DFT results

DFT-LDA gives ZnSiSe3 (space group Cm, no. 8) (P = 1.5 GPa) a calculated VBM–CBM gap of 0.3 eV.